Calculated properties

formula; symmetry; case; functional; remark; result
4H-SiC; P6_3mc, #186; (Mg_Si–H_i) defect complex, ground-state configuration in each charge state; DD-r²SCAN; not checked against measurements; "lowest principal elastic dipole moment at charge 0 (positive sign: defect expands the lattice) 10.2 eV; intermediate eigenvalue of the elastic dipole tensor in charge state 0 (positive for lattice expansion) 14.3 eV; largest principal value of the elastic dipole tensor in charge state 0 (positive for lattice expansion) 19.0 eV"
α-Al2O3; -; (C_O–Ca_Al) defect complex, ground-state configuration in each charge state; r2SCAN; "the pair may not be bound; the supercell may bias an open shell's anisotropy; not checked against measurements"; "lowest of the three principal elastic dipole components, charge -2, Fermi level pinned to the VBM (positive = lattice dilation) 15.5 eV; median eigenvalue of P_ij for q = -2 and E_F = E_v (positive = lattice expansion) 40.4 eV; P_1 in the -2 charge state for E_F = E_v (elastic dipole principal values ordered P_1 ≥ P_2 ≥ P_3, positive for dilatation of the crystal) 43.3 eV"